DFT results

* Cd2Hg2STe3 (P3m1), +0.5% isotropic strain within the (0001) plane: r2SCAN elastic strain energy 0.372 meV per atom, avg. in-plane stress (+ = tension) 0.360 GPa
* CNNbZr (Pmma), +0.5% isotropic strain within the (001) plane: HISS electronic DOS in a window of about ±0.2 eV centered on the Fermi energy 0.162 states/eV per atom
* AsB2In2P3 (P3m1): OFR2 ΔHf 0.0 eV atom⁻¹
* SeTeTi3 (Cmcm): LDA (remark: doubtful) electronic DOS in a window of about ±0.2 eV centered on the Fermi energy 0.699 states/eV per atom
* S2Sb2Se, 2D sheet, -1.5% in-plane biaxial strain: HSE06@PBE ionisation energy 5.5 eV
* MgTaCo2 (Fm-3m): EAM (force field) G_Hill 35.63 GPa, polycrystalline Young's modulus (Hill) 98.18 GPa, elastic stiffness coefficient c11 157.4 GPa, elastic stiffness coefficient c12 122.0 GPa, elastic stiffness coefficient c44 56.74 GPa, Hill-averaged Poisson ratio 0.378
* B2Ge2H12N2 (P21/c), at 1 GPa: r2SCAN+rVV10 unit cell dimension a 4.352 angstrom, b-axis length 7.154 angstrom, c-axis lattice parameter 10.98 angstrom, volumetric mass density 2.184 g/cm3, average distance from each atom to its closest neighbor 1.254 angstrom, min. B–1NN distance 1.214 angstrom
* monoclinic BaBiO3 (C2/m), +3% uniaxial strain along [001]: HSE06 longest O–X distance (X = first-shell neighbor) 2.331 angstrom, strain averaged over the two transverse directions -0.908 %
* As2Ga6InP5 (R3m): PBEsol CBM effective mass 0.08 m_e
* SrNb2O6 (P-31m), at 7.5 GPa: PBEsol (remark: doubtful) orientationally averaged effective hole mass (harmonic average) 1.070 m_e
* Ni7Rh3 (C2/m): vdW-DF-cx total magnetic moment per atom 0.6 μB/atom
* CoIrSr (Imma): r2SCAN volumetric mass density 10.08 g/cm3, average distance from each atom to its closest neighbor 2.794 angstrom, unit cell dimension a 5.484 angstrom, b-axis length 5.589 angstrom, c-axis lattice parameter 7.283 angstrom, mean distance d_avg of the 6 nearest atoms from the Co site 2.714 angstrom
* InSc2Se (R-3m), +3% [11-20] uniaxial strain, lateral dimensions fixed: r2SCAN average distance from each atom to its closest neighbor 2.780 angstrom, min. In–1NN distance 3.033 angstrom, longest In–X distance (X = first-shell neighbor) 3.067 angstrom
* Cs2Rb2NiPdSe4 (Pmm2): CAM-B3LYP computed electronic band gap 4.3 eV
* ClHOSr (P63mc), +2.25% isotropic strain within the (11-20) plane: r2SCAN CBM effective mass 0.42 m_e
* CoCu3Ni12 (P4/mmm): r2SCAN elastic stiffness coefficient c13 175.0 GPa, elastic stiffness coefficient c33 281.3 GPa, elastic stiffness coefficient c44 138.2 GPa, largest on-site spin moment 2.077 μ_B, Hill-averaged Poisson ratio 0.306, longitudinal wave velocity of the polycrystalline aggregate 5.998 km/s
* Pb3S2Sn3Te4 (Pm): HSE06 computed direct band gap 0.345 eV
* S2Se3TeW3 (Cm), +6.75% [100]/[010] shear strain: HSE06+D3 photon energy at which the absorption coefficient reaches 10 μm⁻¹ 2.362 eV, reflectivity at 589 nm 35.62 %, index of refraction n for 589 nm light 3.960, extinction coefficient at 589 nm 0.042, index of refraction n for 193 nm light 2.511, extinction coefficient at 193 nm 2.229
* Th3P4-type Hf3N4, uniaxial strain ∥ [111]: +2.4%: MGGAC CBM effective mass 0.42 m_e
* PtS6TiV (Cm), -2% isotropic strain within the (010) plane: LDA computed electronic band gap 0.0 eV
* CsCu2RbSSe (Amm2): BLYP+D3 (remark: doubtful) orientationally averaged effective hole mass (harmonic average) 0.642 m_e
* cubic GeMg2: r2SCAN unit cell dimension a 6.355 angstrom, volumetric mass density 3.138 g/cm3, average distance from each atom to its closest neighbor 2.752 angstrom [measured: a = 6.38 Å (300 K), density = 3.08 g/cm³ (antifluorite)]
* B2C2La3N2 (C2/m), +0.5% isotropic strain within the (100) plane: WC electronic DOS in a window of about ±0.2 eV centered on the Fermi energy 0.228 states/eV per atom
* Rb2TeCl4I2 (I4/m), on the lattice of Cs2TeCl4I2: r2SCAN compression modulus 7 GPa
* AlCuScZn (F-43m): LDA ΔHf -0.4 eV atom⁻¹
* AuCu2GaS4 (P1): HSE06 electronic DOS in a window of about ±0.4 eV centered on the Fermi energy 0.448 states/eV per atom
* O7Sc2Zr2 (Fd-3m): r2SCAN0 computed direct band gap 4.468 eV
* KGaPbS4 (I-4), on the lattice of KGaSnS4: PBEsol G_Hill 8.50 GPa, polycrystalline Young's modulus (Hill) 22.18 GPa, elastic stiffness coefficient c11 40.44 GPa, elastic stiffness coefficient c12 11.48 GPa, elastic stiffness coefficient c13 12.99 GPa
* D022 InPd3, +3.6% [100]/[001] shear strain: r2SCAN reflectivity at 589 nm 62.66 %, index of refraction n for 589 nm light 2.405, extinction coefficient at 589 nm 3.764, extinction coefficient at 193 nm 1.438
* AlGa2LuNi4 (R-3m): PBEsol ΔHf -0.5 eV atom⁻¹
* Na2PtS2 (Immm), uniaxial strain ∥ [010]: +0.8%: PBEsol volume 20 A^3/atom
* MoP2 (Cmc21): r2SCAN electronic DOS in a window of about ±0.2 eV centered on the Fermi energy 0.159 states/eV per atom